When a (10-10)-oriented surface of hexagonal PbSe (lead selenide) (space group P6_3/mmc, no. 194) (3.6 Å thick film) is calculated with HSE12+SOC (remark: doubtful: it includes the strain energy of another functional's geometry), the surface energy is 0.42 J/m².
When a (010)-oriented surface of double perovskite lanthanum cobalt manganite (space group P2_1/c, no. 14) (8.1 Å thick film) is calculated with HSE06, the surface energy is 1.23 J/m².